[HISS] an O vacancy with added S near the interface of amorphous HfO2 on amorphous In2O3, 0.6 Å into the amorphous In2O3 from interface 1 (remark: one site in one model; not checked against measurements): binding energy of S relative to a free S atom (positive if bound), charge state 0 before and after binding = 3.41 eV, binding energy of S relative to a free S atom (positive if bound), Fermi level at the CBM of amorphous In2O3 = 3.41 eV
[HISS] missing O atom with S added, near the boundary of amorphous HfO2 on amorphous InGa3Zn2O8, 0.7 angstroms inside the InGa3Zn2O8 (amorphous) from interface 1 (remark: one site in one model; includes a wider rearrangement of the stack; not checked against measurements): binding energy of S relative to a free S atom (positive if bound), charge state +1 before and after binding = 3.42 eV, binding energy of S relative to a free S atom (positive if bound), charge state 0 before and after binding = 4.38 eV, binding energy of S relative to a free S atom (positive if bound), Fermi level at the CBM of amorphous InGa3Zn2O8 = 4.38 eV
[HISS] an O vacancy with added S near the interface of amorphous Al2O3 on amorphous InGaZnO4, 2.4 Å into the amorphous InGaZnO4 from interface 1 (remark: one site in one model; not checked against measurements): binding energy of S relative to a free S atom (positive if bound), charge state +1 before and after binding = 3.31 eV, binding energy of S relative to a free S atom (positive if bound), charge state 0 before and after binding = 5.00 eV, binding energy of S relative to a free S atom (positive if bound), Fermi level at the CBM of amorphous InGaZnO4 = 5.00 eV